Computed values

Within r2SCAN, NbZrSe<sub>4</sub> (space group I-4m2) (uniaxial ε_[001] = -1.5%, ε<sub>⊥</sub> = 0) is found to have a computed band-gap energy of 0.00 eV.
PdPtSn2S8 (space group P-1) was studied in r2SCAN+rVV10 (remark: doubtful: it includes the strain energy of another functional's geometry), where its formation energy per atom equals -0.52 eV per atom.
Ru2Co (space group P-62m) was studied in r2SCAN, where its formation energy per atom equals 0.20 eV per atom.
Ge<sub>3</sub>Si<sub>2</sub>C (space group P3m1) (-0.5% equibiaxial strain in (10-10)) was studied in LDA, where its DOS near E<sub>F</sub> (about ±0.2 eV) equals 0.094 states/eV per atom, its energy relative to the unstrained structure equals 0.642 meV atom⁻¹ and its mean in-plane stress (negative in compression) equals -1.053 GPa.
Within BEEF-vdW, NiHf<sub>2</sub>La (space group P4/mmm) (remark: without LO-TO splitting) is found to have a maximum zone-center phonon frequency (no LO-TO splitting) of 144 cm-1.
SnGaAlI<sub>6</sub> (space group R3) was studied in r2SCAN+D3(BJ), where its conduction-band effective mass equals 1.04 m_e.
Within HISS, In<sub>4</sub>AlP<sub>4</sub>Sb (space group P1) is found to have a bulk modulus of 73 GPa.
Ni<sub>2</sub>PdRu (space group P4/mmm) (same cell size and shape as MnPdNi<sub>2</sub>) was studied in HISS, where its net spin moment equals 1.28 μ_B/atom.
Within PET-OMat-S (machine-learned potential), ordered Ga<sub>0.5</sub>Al<sub>0.5</sub>N (space group Pmn2<sub>1</sub>) (-1.5% equibiaxial strain in (001)) is found to have an energy relative to the unstrained structure of 6.957 meV atom⁻¹ and a mean in-plane stress (negative in compression) of -6.811 GPa.
half-Heusler RhHfAs was studied in HSE06, where its a equals 6.031 Å, its mass per unit volume equals 10.79 g cm⁻³, its average nearest-neighbor distance equals 2.612 Å and its mean Hf–neighbor distance (4 nearest neighbors) equals 2.612 Å.
When unstrained Ga2O3 (monoclinic, C2/m) is measured, the band gap is 4.9 eV. Ga<sub>2</sub>O<sub>3</sub> (space group Pbcn) (ε_[001] = +1%, uniaxial) was studied in HSE06, where its computed band-gap energy equals 4.27 eV.
Within PBEsol, delafossite CuInO<sub>2</sub> is found to have a Γ-point frequency of the computational cell's topmost phonon branch of 658.7 cm-1.
Within r2SCAN, CdLiAgSiS<sub>4</sub> (space group I-4) is found to have a minimum optical phonon frequency ω<sub>min</sub> at the Γ point (imaginary modes negative) of 47.60 cm-1, an orientationally averaged electronic relative permittivity ε<sub>r</sub>,∞ of 5.079, an orientationally averaged refractive index in the long-wavelength limit of 2.254 and a birefringence Δn (n<sub>e</sub> − n<sub>o</sub>) of -0.056.
Al<sub>2</sub>GaIn<sub>3</sub>As<sub>6</sub> (space group P3m1) was studied in HSE06, where its computed band-gap energy equals 0.86 eV.
Measurements on AlAu (phase not stated) find a band gap of 0 eV (metallic, no gap). AlAu (space group Pnma) was studied in HSE06, where its computed band-gap energy equals 0.00 eV.
Within HISS, AlGa<sub>4</sub>InP<sub>6</sub> (space group P3m1) is found to have a computed band-gap energy of 2.27 eV.
Within HSE06, CrNb<sub>5</sub> (space group Cmmm) is found to have a volume per atom of 16.8 A^3/atom.
Within PBEsol, Li<sub>2</sub>KP (space group R3m) (remark: doubtful) is found to have a hole effective mass (harmonic mean over directions) of 0.588 m_e.
Sn<sub>2</sub>Ni<sub>3</sub>Cu<sub>3</sub> (space group Fmmm) (-3% equibiaxial strain in (100)) was studied in PET-OMat-S (machine-learned potential), where its volume per atom equals 13.3 A^3/atom.
Within PET-OMat-S (machine-learned potential), Mg4CdZnO6 (space group P-3m1) (-1.6% uniaxial strain along [0001]) is found to have an energy relative to the unstrained structure of 2.083 meV atom⁻¹ and an axial stress under uniaxial loading (tensile positive) of -4.040 GPa.
Ga2AlNP2 (space group P3m1) (+1% biaxial strain in the (0001) plane) was studied in PBEsol, where its volume per atom equals 17.3 A^3/atom.
CaMoN2 (space group P63/mmc) was studied in PBEsol, where its minimum optical phonon frequency ω<sub>min</sub> at the Γ point (imaginary modes negative) equals 118.1 cm-1.
ZnSbInS<sub>4</sub> (space group Imma) was studied in r2SCAN, where its conduction-band effective mass equals 0.25 m_e.
Within PBEsol, MgCd4Hg3Se8 (space group P3m1) is found to have a computed band-gap energy of 0.00 eV.